First-principles data

## Li5Ta6Se12 (P-31m)
DFT (r2SCAN) results
remark: with most of the surface rearranged
mean surface energy of the equilibrium morphology: 0.50 J m-2
area fraction of the dominant facet family in the Wulff shape: 49 %
flatness of the minimum-surface-energy crystal shape: 1.78
Wulff shape elongation: 1
ECS sphericity: 0.81
formation energy of a 5-nanometer particle: -1.016 eV per atom

## monoclinic NaSc₇Ta₄WC₉F₆ (Cm)
DFT (r2SCAN) results
mean surface energy of the equilibrium morphology: 0.65 J m-2
area fraction of the dominant facet family in the Wulff shape: 67 %
flatness of the minimum-surface-energy crystal shape: 4.57
Wulff shape elongation: 1.08
ECS sphericity: 0.61
formation energy of a 5-nanometer particle: -1.682 eV per atom

## tetragonal thallium indium phosphide TlInP₂ (I-42d), face: (0 0 1)
r²SCAN+rVV10 results
mean surface energy of the equilibrium morphology: 0.70 J m-2
area fraction of the dominant facet family in the Wulff shape: 38 %
flatness of the minimum-surface-energy crystal shape: 1
Wulff shape elongation: 1.09
ECS sphericity: 0.94
formation energy of a 5-nanometer particle: 0.061 eV per atom

## orthorhombic In (Cmcm)
r²SCAN+rVV10 results
mean surface energy of the equilibrium morphology: 0.56 J m-2
area fraction of the dominant facet family in the Wulff shape: 31 %
flatness of the minimum-surface-energy crystal shape: 1.06
Wulff shape elongation: 1.02
ECS sphericity: 0.94
formation energy of a 5-nanometer particle: 0.108 eV per atom
experimental value: In (I4/mmm): mean surface energy = 0.63 J/m² (generally measured just below the melting point)

## cubic Zn₃Sn₅Ge₂P₆ (I-43m)
DFT (r2SCAN) results
mean surface energy of the equilibrium morphology: 0.78 J m-2
flatness of the minimum-surface-energy crystal shape: 1
Wulff shape elongation: 1
ECS sphericity: 0.97
formation energy of a 5-nanometer particle: -0.032 eV per atom

## rhombohedral cesium silver antimonide CsAg₄Sb₂ (R-3m)
r²SCAN+rVV10 results
mean surface energy of the equilibrium morphology: 0.58 J m-2
area fraction of the dominant facet family in the Wulff shape: 30 %
flatness of the minimum-surface-energy crystal shape: 1.36
Wulff shape elongation: 1
ECS sphericity: 0.93
formation energy of a 5-nanometer particle: -0.048 eV per atom

## rocksalt VC (Fm-3m)
DFT (r2SCAN) results
mean surface energy of the equilibrium morphology: 1.34 J m-2
area fraction of the dominant facet family in the Wulff shape: 100 %
flatness of the minimum-surface-energy crystal shape: 1
Wulff shape elongation: 1
ECS sphericity: 0.81
formation energy of a 5-nanometer particle: -0.424 eV per atom
experimental value: mean surface energy = 1.35 J/m²

## rhombohedral potassium lithium telluride K₂LiTe (R3m)
r²SCAN+rVV10 results
mean surface energy of the equilibrium morphology: 0.25 J m-2
area fraction of the dominant facet family in the Wulff shape: 36 %
flatness of the minimum-surface-energy crystal shape: 1.09
Wulff shape elongation: 1
ECS sphericity: 0.92
formation energy of a 5-nanometer particle: -0.777 eV per atom

## cubic Na₆O(SO₄)₂ (Fm-3m)
DFT (PBEsol) results
mean surface energy of the equilibrium morphology: 0.24 J m-2
area fraction of the dominant facet family in the Wulff shape: 100 %
flatness of the minimum-surface-energy crystal shape: 1
Wulff shape elongation: 1
ECS sphericity: 0.85
formation energy of a 5-nanometer particle: -1.755 eV per atom

## HgTe4 (P3121)
r²SCAN+rVV10 results
mean surface energy of the equilibrium morphology: 0.31 J m-2
area fraction of the dominant facet family in the Wulff shape: 48 %
flatness of the minimum-surface-energy crystal shape: 1
Wulff shape elongation: 1.83
ECS sphericity: 0.87
formation energy of a 5-nanometer particle: 0.032 eV per atom

## CsUV3O11 (P-1)
DFT (r2SCAN) results
mean surface energy of the equilibrium morphology: 0.27 J m-2
area fraction of the dominant facet family in the Wulff shape: 67 %
flatness of the minimum-surface-energy crystal shape: 3.48
Wulff shape elongation: 1.14
ECS sphericity: 0.67
formation energy of a 5-nanometer particle: -2.685 eV per atom

## orthorhombic lithium rhenium oxide LiReO₄ (Cmcm)
DFT (r2SCAN) results
mean surface energy of the equilibrium morphology: 0.21 J m-2
area fraction of the dominant facet family in the Wulff shape: 41 %
flatness of the minimum-surface-energy crystal shape: 1.5
Wulff shape elongation: 1.16
ECS sphericity: 0.89
formation energy of a 5-nanometer particle: -1.962 eV per atom

## ScZrHgB3 (P-3m1)
DFT (r2SCAN) results
mean surface energy of the equilibrium morphology: 1.32 J m-2
area fraction of the dominant facet family in the Wulff shape: 56 %
flatness of the minimum-surface-energy crystal shape: 2.77
Wulff shape elongation: 1
ECS sphericity: 0.78
formation energy of a 5-nanometer particle: -0.652 eV per atom

## cubic Hf (I-43d)
DFT (r2SCAN) results
mean surface energy of the equilibrium morphology: 1.76 J m-2
flatness of the minimum-surface-energy crystal shape: 1
Wulff shape elongation: 1
ECS sphericity: 0.95
formation energy of a 5-nanometer particle: 0.423 eV per atom

## cubic ruthenium palladium silicide RuPd₇Si₄ (P-43m)
DFT (r2SCAN) results
mean surface energy of the equilibrium morphology: 1.45 J m-2
flatness of the minimum-surface-energy crystal shape: 1
Wulff shape elongation: 1
ECS sphericity: 0.93
formation energy of a 5-nanometer particle: -0.467 eV per atom

## rhombohedral sodium lanthanum oxide NaLa₆O₉ (R-3m)
DFT (r2SCAN) results
mean surface energy of the equilibrium morphology: 0.34 J m-2
area fraction of the dominant facet family in the Wulff shape: 69 %
flatness of the minimum-surface-energy crystal shape: 4.62
Wulff shape elongation: 1
formation energy of a 5-nanometer particle: -3.309 eV per atom

## rhombohedral ordered ScSb₀.₅As₀.₅ (R-3m)
DFT (r2SCAN) results
mean surface energy of the equilibrium morphology: 0.65 J m-2
area fraction of the dominant facet family in the Wulff shape: 100 %
flatness of the minimum-surface-energy crystal shape: 1
Wulff shape elongation: 1.02
ECS sphericity: 0.81
formation energy of a 5-nanometer particle: -1.201 eV per atom

## trigonal CsHf₁₂B₁₆Bi₇ (P3m1)
r²SCAN+rVV10 results
mean surface energy of the equilibrium morphology: 0.56 J m-2
area fraction of the dominant facet family in the Wulff shape: 75 %
flatness of the minimum-surface-energy crystal shape: 6.47
Wulff shape elongation: 1
ECS sphericity: 0.56
formation energy of a 5-nanometer particle: -0.648 eV per atom

## tetragonal cesium palladium aluminum germanide CsPd₂AlGe (P4/nmm)
r²SCAN+rVV10 results
mean surface energy of the equilibrium morphology: 0.27 J m-2
area fraction of the dominant facet family in the Wulff shape: 75 %
flatness of the minimum-surface-energy crystal shape: 5.8
Wulff shape elongation: 1
ECS sphericity: 0.58
formation energy of a 5-nanometer particle: -0.458 eV per atom

## ScZrCdB3 (P-3m1)
DFT (r2SCAN) results
mean surface energy of the equilibrium morphology: 1.39 J m-2
area fraction of the dominant facet family in the Wulff shape: 54 %
flatness of the minimum-surface-energy crystal shape: 2.67
Wulff shape elongation: 1
ECS sphericity: 0.79
formation energy of a 5-nanometer particle: -0.622 eV per atom

## Rh (Cmcm)
DFT (r2SCAN) results
mean surface energy of the equilibrium morphology: 2.39 J m-2
area fraction of the dominant facet family in the Wulff shape: 16 %
flatness of the minimum-surface-energy crystal shape: 1.03
Wulff shape elongation: 1.01
ECS sphericity: 0.96
formation energy of a 5-nanometer particle: 0.336 eV per atom

## tetragonal Zr-Ta compound ZrTa₂ (I4/mmm)
DFT (r2SCAN) results
mean surface energy of the equilibrium morphology: 1.90 J m-2
area fraction of the dominant facet family in the Wulff shape: 34 %
flatness of the minimum-surface-energy crystal shape: 1.45
Wulff shape elongation: 1
ECS sphericity: 0.90
formation energy of a 5-nanometer particle: 0.377 eV per atom

## tetragonal HfZrBeGe₃Se (P4/nmm)
DFT (r2SCAN) results
mean surface energy of the equilibrium morphology: 0.63 J m-2
area fraction of the dominant facet family in the Wulff shape: 65 %
flatness of the minimum-surface-energy crystal shape: 3.98
Wulff shape elongation: 1
ECS sphericity: 0.69
formation energy of a 5-nanometer particle: -0.593 eV per atom

## SrB2O2S2 (Pbcn)
DFT (r2SCAN) results
mean surface energy of the equilibrium morphology: 0.26 J m-2
area fraction of the dominant facet family in the Wulff shape: 49 %
flatness of the minimum-surface-energy crystal shape: 1.09
Wulff shape elongation: 2.37
ECS sphericity: 0.77
formation energy of a 5-nanometer particle: -1.962 eV per atom